Computed values

We ran LDA on r2SCAN+rVV10 geometries on a substrate-free HfO₂ film 6 cation layers thick, cut parallel to the (100) plane of the monoclinic P21/c crystal (bare slab subjected to a biaxial strain of +1.5%) (remark: not checked against measurements) and found that its surface energy (mean of both faces, relative to the equally strained crystal) is 1.97 J/m², its relative energy (unstrained monoclinic P21/c bulk taken as zero) is 611.7 meV per cation, its energy of the corresponding bulk at the same strain with respect to unstrained monoclinic (P21/c) bulk is 37.4 meV per cation and its absolute electrostatic potential energy difference between the vacuum regions on either side of the slab is 0.00 eV. When a freestanding ZrO₂ membrane with (101) faces and 4 cation layers, derived from the polar oIII polymorph (Pca2_1) (polarized along c, with F⁻ adsorbates on the positive surface and fluorine substituted for oxygen on the negative, each at a coverage of 1 per 37 Å²) is calculated with r2SCAN on r2SCAN+rVV10 geometries (remark: not checked against measurements), the surface energy (mean of both faces, relative to the crystal and free HF and H2O at 0 K) is 0.99 J/m², the ΔE vs. bulk m-phase (P21/c) and free HF and H₂O at 0 K is 624.9 meV per cation, the parent-crystal ΔE vs. bulk monoclinic (P21/c) is 50.0 meV per cation, the surface charge-pair formation energy E_f with respect to the clean film (per pair, HF in, H₂O out, favorable if negative) is -3.461 eV and the vacuum level difference between the polar faces (positive minus negative) is -0.69 eV.